| compound | space group | functional | hole eff. mass (directional harmonic avg.) [m0] |
|---|---|---|---|
| Ca2AgBiTe4 | No. 10 | DFT (LDA) | 0.233 |